First-principles data

Calculations on Hg4S3Se (space group Pmn21) with r2SCAN+D3(BJ) (remark: doubtful: it includes the strain energy of another functional's geometry) yield a formation energy of -0.23 eV per atom.
Calculations on a RhCo(1 1 0) slab (space group P4mm) (film 7.4 angstroms in thickness) with PET-OMat-S (machine-learned potential) yield a surface energy of 2.33 J/m².
With HSE06, we obtain for RhTeS2 (space group R-3m) (remark: doubtful: it includes the strain energy of another functional's geometry) a formation energy of -0.38 eV per atom.
With r2SCAN, we obtain for TaNbC (space group P3m1) a density of states within about 0.4 eV of the Fermi level of 0.301 states/eV per atom.
With PBEsol, we obtain for Mg6Zn3HgS2Te8 (space group Cm) a mean distance from Zn to its 4 nearest neighbours of 2.606 Å and a mean distance from Hg to its 4 nearest neighbours of 2.722 Å.
Calculations on a film, in (110) orientation, of Ir2CoGe4 (≈10-Å-thick layer with the outermost Ge substituted by Si, indices in the ordered crystal's lattice basis) with HSE06 yield a work function of 4.86 eV.
With TM, we obtain for a ZrAg2(1 0 0) slab (space group I4/mmm) (film 8.8 angstroms in thickness) a work function of 4.04 eV.
With r2SCAN, we obtain for In4AlGaF12 (space group C2/m) a mean distance from Al to its 6 nearest neighbours of 1.807 Å and a mean distance from Ga to its 6 nearest neighbours of 1.890 Å.
With PET-OMat-S (machine-learned potential), we obtain for TiAuZn2 (space group F-43m) a bulk modulus of 114 GPa.
With LDA, we obtain for InGaSe3 (space group Cmc2_1) a mean electron effective mass of 0.10 electron masses.
With HSE12s, we obtain for a KScSe2(11-20) slab (space group R3m) (film 17.7 angstroms in thickness) a theoretical smallest direct gap of 2.587 eV.
Calculations on a 2D form of gallium monoselenide with LDA yield an ionization potential of 5.71 eV.
With HSE06, we obtain for a neutral Se vacancy in Pb5SSe2Te2 (space group Immm) (30-atom cell) a theoretical widest gap near the Fermi level of 0.357 eV and a theoretical gap between filled and empty levels of 0.357 eV.
With PBEsol, we obtain for Y-site Sm in Y2C3N6 (space group C2/m) (1 out of 6) a lattice constant a of 14.20 Å, a lattice constant b of 3.767 Å, a lattice constant c of 5.225 Å, a mean distance from the doped site to its 7 nearest neighbours of 2.472 Å and a change in volume per atom of 1.275 %.
Calculations on neutral Se on the Te site (site 4 of 4) in In3Ga5Te4Se4 (space group Pm) (supercell size: 32 atoms) with r2SCAN+D4 yield a theoretical widest gap near the Fermi level of 0.882 eV and a theoretical gap between filled and empty levels of 0.882 eV.
Calculations on SnGe3 (space group Cmcm) with r2SCAN+SOC yield a volume of 25.8 Å³ per atom.
With rVV10, we obtain for Pt3SeS5 (space group Cm) a volume of 19.6 Å³ per atom.
With PBEsol, we obtain for O-site Br (site 2 of 5) in Li4MoO5 (space group P-1) (1 out of 20) a net spin moment of the cell of 1 μB.
With PBEsol, we obtain for the (010) surface of TaW2Mo (space group Imm2) (6.7 Å film) a work function of 4.80 eV.
Calculations on Ti-site Mo in D022 titanium trialuminide (1 out of 9) with r2SCAN yield a density of states within about 0.4 eV of the Fermi level of 0.378 states/eV per atom.
With r2SCAN+rVV10, we obtain for a Ga2NAs(11-20) slab (space group R3m) (film 3.6 angstroms in thickness) (remark: doubtful: it includes the strain energy of another functional's geometry) a surface energy of 0.37 J/m².
Calculations on Fe4Ir4Mn4AlGa3 (space group P-43m) with LDA (remark: doubtful) yield a magnetocrystalline anisotropy (positive for an easy axis) of 0.000 meV/atom, a magnetocrystalline anisotropy per volume (positive for an easy axis) of 0.000 MJ/m³, an orbital moment of the most magnetic element of -0.036 μB and an energy of mixing from FeIrMnGa and FeIrMnAl in the F-43m structure of -1.181 meV/atom.
Calculations on a Ti6C2N(0 0 1) slab (space group P4_2/mnm) (film 9.2 angstroms in thickness) with LDA yield a work function of 3.26 eV.
With HSE06, we obtain for In substituting for Ge in ZnGeO3 (space group Pnma) (1 in 8) (remark: doubtful: it includes the strain energy of another functional's geometry) a substitution energy of 3.42 eV.